First-principles data

AcBiV2O8 (space group #119)
functional: r²SCAN
calculated electronic band gap: 3.59 eV